Computed values

With r²SCAN+rVV10, we obtain for the band of the Si-O stretch of O bonded to Ru and Si (the higher in wavenumber of 2 such; one mode per cell) at the reacting site after the step O-H* + O-Ru(EtCp)* → (O)2Ru* + EtCpH (earlier: Ru(EtCp)(dmpd) binds at O-H and loses dmpd as Hdmpd; dmpd = 2,4-dimethylpentadienyl) on amorphous SiO₂ with 4.1 OH/nm² (in-plane cell area of 1.5 nm²) (remark: such values missed their lab check in r2SCAN+rVV10; one small patch, and a learned potential made the glass; the product may have lower forms) a harmonic frequency of 1016 cm⁻¹ and a harmonic wavenumber after deuteration (H → D) of 1015 cm⁻¹.